DFT results

CsPbI3 (space group Cmcm) by RS-DDH → computed direct band gap 3.764 eV